Calculated properties

breakdown of RuO(C$_2$H$_4$)F$_3$ already adsorbed on ruthenium (0001) into RuOF$_3$* and C$_2$H$_4$*; harmonic transition-state theory on rev-vdW-DF2 (remark: this method missed its lab check on barriers; only an estimate, as no saddle converged; further bonds break past the saddle); log10 k$_f$(200 °C) in s⁻¹ 8.5; log10 k$_f$(300 °C) in s⁻¹ 9.4; log10 k$_f$(400 °C) in s⁻¹ 9.9; log10(k$_{rev}$/s⁻¹) at 300 °C, per site at unit coverages 5.3